* cubic diamond (C), Hf on a lattice site (HfC): r²SCAN shortest Hf–C bond length, q = +1 1.88 Å, off-centre displacement of the Hf atom at charge +1 0.42 Å, shortest Hf–C bond length, q = 0 1.87 Å, off-centre displacement of the Hf atom at charge 0 0.45 Å, shortest Hf–C bond length, q = -1 1.89 Å, off-centre displacement of the Hf atom at charge -1 0.07 Å